La5NS4 (I4/mmm), (100)-oriented surface, t_film = 8.1 Å
functional: WC
work function: 2.07 eV